Cu monomer on Ru(0001) with a quarter of the first-layer atoms replaced by Ir; transition-state theory on r²SCAN+rVV10 (remark: not checked against measurements; the added element's arrangement is assumed; only a scale, as the barrier is under 3 kT); rate per path of hopping in the easiest direction (400 °C) 1.2e+11 s⁻¹
single Cu atom adsorbed on Ta(110) with 1/4 of the top-layer Ta atoms replaced by Cu; transition-state theory on r²SCAN+rVV10 (remark: not checked against measurements; the added element's arrangement is assumed); rate per path of hopping in the easiest direction (25 °C) 2900 s⁻¹; rate per path of hopping in the easiest direction (100 °C) 180000 s⁻¹; rate per path of hopping in the easiest direction (250 °C) 2.1e+07 s⁻¹; rate per path of hopping in the easiest direction (400 °C) 2.8e+08 s⁻¹
isolated Cu atom adsorbed on Co(0001) covered by two pseudomorphic Ni overlayers; transition-state theory on RPBE (remark: not checked against measurements; the added element's arrangement is assumed; only a scale, as the barrier is under 3 kT); rate per path of hopping in the easiest direction (25 °C) 1.8e+11 s⁻¹; rate per path of hopping in the easiest direction (100 °C) 2.8e+11 s⁻¹; rate per path of hopping in the easiest direction (250 °C) 4.7e+11 s⁻¹; rate per path of hopping in the easiest direction (400 °C) 6.3e+11 s⁻¹
single Ir adatom on Ir(111) with a 3:1 Ir:Ni mixed surface layer; transition-state theory on RPBE with PBEsol's prefactor (remark: not checked against measurements; the added element's arrangement is assumed); rate per path of hopping in the easiest direction (25 °C) 2.6 s⁻¹; rate per path of hopping in the easiest direction (100 °C) 690 s⁻¹; rate per path of hopping in the easiest direction (250 °C) 390000 s⁻¹; rate per path of hopping in the easiest direction (400 °C) 1.3e+07 s⁻¹
a single F adatom on bare Si(100), with buckled dimers (p(2×2)); transition-state theory on HSE06//r²SCAN+rVV10 (remark: the same calculation in r2SCAN+rVV10 missed its lab check on barriers; may depend on the cell and k-mesh; the prefactor is assumed, and may be tenfold off); rate per path of hopping in the easiest direction (25 °C) 4.3e-22 s⁻¹; rate per path of hopping in the easiest direction (100 °C) 3.9e-15 s⁻¹; rate per path of hopping in the easiest direction (250 °C) 3.7e-07 s⁻¹; rate per path of hopping in the easiest direction (400 °C) 0.010 s⁻¹
isolated Pt adatom on the bare AlN(10$\bar{1}$0) surface; transition-state theory on PBEsol with r²SCAN+rVV10's prefactor (remark: the same calculation in r2SCAN+rVV10 missed its lab check on barriers); rate per path of hopping in the easiest direction (25 °C) 32 s⁻¹; rate per path of hopping in the easiest direction (100 °C) 5000 s⁻¹; rate per path of hopping in the easiest direction (250 °C) 1.6e+06 s⁻¹; rate per path of hopping in the easiest direction (400 °C) 3.8e+07 s⁻¹
Ta monomer on Mo(110); transition-state theory on RPBE with r²SCAN+rVV10's prefactor (remark: the same calculation in r2SCAN+rVV10 missed its lab check on barriers); rate per path of hopping in the easiest direction (25 °C) 3000 s⁻¹; rate per path of hopping in the easiest direction (100 °C) 160000 s⁻¹; rate per path of hopping in the easiest direction (250 °C) 1.6e+07 s⁻¹; rate per path of hopping in the easiest direction (400 °C) 2e+08 s⁻¹
single Pd adatom on a 1-ML pseudomorphic Pd film on Cu(111); transition-state theory on PBEsol (remark: not checked against measurements; the adatom is metastable, as it's lower once it enters or rearranges the surface; the added element's arrangement is assumed; the prefactor is assumed, and may be tenfold off); rate per path of hopping in the easiest direction (25 °C) 1.5e+11 s⁻¹
S monomer on Pt(111); transition-state theory on PBEsol with r²SCAN+rVV10's prefactor (remark: the same calculation in r2SCAN+rVV10 missed its lab check on barriers); rate per path of hopping in the easiest direction (25 °C) 3.9 s⁻¹; rate per path of hopping in the easiest direction (100 °C) 1100 s⁻¹; rate per path of hopping in the easiest direction (250 °C) 730000 s⁻¹; rate per path of hopping in the easiest direction (400 °C) 2.6e+07 s⁻¹
single Cl adatom on 1L-WSe$_2$; transition-state theory on r²SCAN+rVV10 (remark: this method missed its lab check on barriers; the prefactor is assumed, and may be tenfold off; only a scale, as the barrier is under 3 kT); rate per path of hopping in the easiest direction (250 °C) 6.1e+11 s⁻¹; rate per path of hopping in the easiest direction (400 °C) 1.5e+12 s⁻¹
single W adatom on W(110) with a 3:1 W:Ti mixed surface layer; transition-state theory on r²SCAN+rVV10 (remark: not checked against measurements; the added element's arrangement is assumed); rate per path of hopping in the easiest direction (25 °C) 1.1e-15 s⁻¹; rate per path of hopping in the easiest direction (100 °C) 3.6e-10 s⁻¹; rate per path of hopping in the easiest direction (250 °C) 0.00065 s⁻¹; rate per path of hopping in the easiest direction (400 °C) 1.9 s⁻¹
lone Rh adatom on Rh(111) capped with one pseudomorphic Ru monolayer; transition-state theory on PBEsol (remark: not checked against measurements; the added element's arrangement is assumed); rate per path of hopping in the easiest direction (25 °C) 1.3e+06 s⁻¹; rate per path of hopping in the easiest direction (100 °C) 2.5e+07 s⁻¹; rate per path of hopping in the easiest direction (250 °C) 7.1e+08 s⁻¹; rate per path of hopping in the easiest direction (400 °C) 4.5e+09 s⁻¹